First-principles data

α-cristobalite SiO2(101) surface with a single-silanol density of 4.9 nm⁻², reaction O-SiMe3* + Hf(NEtMe)4 → O-Hf(NEtMe)3* + SiMe3(NEtMe) (inhibitor's displacement; following O-H* + SiMe3(NMe2) → O-SiMe3* + HNMe2; the grafted Si is bonded to one O of the surface), 1.63 nm² surface cell | r2SCAN+rVV10 | TS distance between the Hf and O atoms that become bonded 2.45 Å | TS distance between the Si and N atoms that become bonded 1.98 Å | transition-state interatomic distance of the Si–O bond broken in the reaction 2.10 Å | transition-state interatomic distance of the Hf–N bond broken in the reaction 2.28 Å | νi(TS), lower bound 114 cm^-1
amorphous HfO2 surface bearing 6.7 OH groups per nm², reaction HfCp(OMe)3 → Hf(C5H5)(OMe)2* + OMe* (HfCp(OMe)3 = (cyclopentadienyl)trimethoxohafnium), 1.19 nm² supercell | r2SCAN+rVV10 (remark: one patch of a glass that a learned potential made) | Hf-O distance at the transition state (a bond that the reaction forms, shorter of two) 2.06 Å | Hf-O distance at the transition state (a bond that the reaction forms, longer of two) 2.25 Å | Hf–O separation at the saddle point for the bond that breaks 3.13 Å | lower bound for the imaginary normal-mode frequency of the first-order saddle point 65 cm^-1